Computed values

We ran r2SCAN+rVV10 on Sn₄SeS₃ (space group Pm, no. 6) and found that its electron effective mass along b is 0.20 m_e, its electron effective mass at 2° from the a axis is 0.23 m_e and its electron m* at 2° relative to the a–b plane normal is 0.57 m_e.

When Ba₂LaMnTe₅ (space group Cmc2₁, no. 36) is calculated with r2SCAN+rVV10, the electron effective mass along the c axis is 4.2 m_e, the electron effective mass along b is 5.9 m_e and the a-axis electron effective mass is 12 m_e.

We ran DFT (r2SCAN) on TlTaO₄ (space group P2/c, no. 13) and found that its me* (⊥ bc) is 0.43 m_e, its electron effective mass along b is 0.81 m_e and its electron effective mass along the c axis is 3.1 m_e.

When C₁₅H₈BrCl₂FO (space group Pc, no. 7) is calculated with r2SCAN+rVV10, the effective mass of electrons in the [101̄] direction is 3.2 m_e, the effective mass mn* for electrons 7° away from [101] is 30 m_e and the electron effective mass along b is 34 m_e.

When C₁₄H₁₄O₃P₂S (space group P1̄, no. 2) is calculated with r2SCAN+rVV10, the effective mass mn* for electrons 14° away from [101̄] is 1.2 m_e, the effective mass mn* for electrons 14° away from [111] is 2.5 m_e and the me* at 18° from b is 8.7 m_e.

When MgFe4(PO4)4 (space group Pm) is calculated with r2SCAN+U, the electron effective mass along b is 25 m_e and the a-axis electron effective mass is 30 m_e.

We ran DFT (r2SCAN) on Ca₂Si₅N₈ (space group P2₁, no. 4) and found that its effective mass mn* for electrons 12° away from [101] is 0.84 m_e, its effective mass mn* for electrons 3° away from [101̄] is 0.94 m_e and its electron effective mass along b is 0.97 m_e.

We ran DFT (r2SCAN) on Ag6PdF8 (space group P-31m) and found that its electron eff. mass (ab plane) is 0.42 m_e and its electron effective mass along the c axis is 0.53 m_e.

We ran r2SCAN+rVV10 on C₁₇H₁₉ClN₂O₃ (space group C2, no. 5) and found that its electron effective mass along the c axis is 4.4 m_e and its me* (⊥ bc) is 33 m_e.

We ran r2SCAN+U+rVV10 on C₂H₇Cl₂MnNO₂ (space group C2/c, no. 15) and found that its a-axis electron effective mass is 4.0 m_e and its electron effective mass along b is 6.4 m_e.

We ran r2SCAN+rVV10 on CdTcCl₆ (space group P3̄1m, no. 162) and found that its electron eff. mass (ab plane) is 27 m_e and its electron effective mass along the c axis is 17 m_e.

We ran r2SCAN+rVV10 on KAl2Br8 (space group P-1) and found that its electron mass 6° off the c-axis is 19 m_e.

When Co(C₁₀H₈N₂)(C₂O₄) (space group C2, no. 5) is calculated with r2SCAN+rVV10, the me* (⊥ bc) is 2.6 m_e, the electron effective mass along the c axis is 13 m_e and the electron effective mass along b is 33 m_e.

When BiCm₃Sn₄O₁₄ (space group R3̄m, no. 166) is calculated with DFT (r2SCAN), the electron eff. mass (ab plane) is 0.54 m_e and the electron effective mass along the c axis is 0.38 m_e.

We ran r2SCAN+U+rVV10 on KTiSn₂Cl₈ (space group P2/m, no. 10) and found that its effective mass mn* for electrons 5° away from [101̄] is 1.5 m_e, its effective mass mn* for electrons 3° away from [101] is 3.3 m_e and its electron effective mass along b is 3.5 m_e.

When BiGaTeO₆ (space group P3̄1c, no. 163) is calculated with DFT (r2SCAN), the electron eff. mass (ab plane) is 0.44 m_e and the electron effective mass along the c axis is 0.66 m_e.

When Bi₂ScRhO₆ (space group P2₁/c, no. 14) is calculated with DFT (r2SCAN), the electron effective mass along b is 0.68 m_e, the electron mass 5° off the c-axis is 0.71 m_e and the effective electron mass at 5° to the a* axis is 1.9 m_e.

When RbThTcN₄ (space group P2₁/m, no. 11) is calculated with DFT (r2SCAN), the effective mass mn* for electrons 13° away from [101̄] is 1.2 m_e, the electron effective mass along b is 1.5 m_e and the effective mass of electrons in the [101] direction is 3.5 m_e.

When ScCrAsO₆ (space group P4₂nm, no. 102) is calculated with r2SCAN+U, the electron eff. mass (ab plane) is 6.3 m_e and the electron effective mass along the c axis is 6.9 m_e.

We ran r2SCAN+rVV10 on CsTlPdBr₄ (space group Pmmm, no. 47) and found that its electron effective mass along b is 0.55 m_e, its electron effective mass along the c axis is 0.83 m_e and its a-axis electron effective mass is 8.1 m_e.

We ran r2SCAN+rVV10 on Rb2HgI2F2 (space group I4/mmm) and found that its electron eff. mass (ab plane) is 0.68 m_e and its electron effective mass along the c axis is 0.29 m_e.

When indium(III) telluride (space group Imm2, no. 44) is calculated with r2SCAN+rVV10, the a-axis electron effective mass is 0.11 m_e, the electron effective mass along the c axis is 0.13 m_e and the electron effective mass along b is 0.15 m_e. Experiment gives In2Te3 (F-43m) an electron mass of 0.7 m_e (300 K).

We ran r2SCAN+rVV10 on Rb₂NiCrS₄ (space group Fddd, no. 70) and found that its electron effective mass along b is 3.4 m_e, its a-axis electron effective mass is 5.4 m_e and its electron effective mass along the c axis is 9.0 m_e.

We ran r2SCAN+rVV10 on Fr₂SeI₄ (space group I4/mmm, no. 139) and found that its electron eff. mass (ab plane) is 0.39 m_e.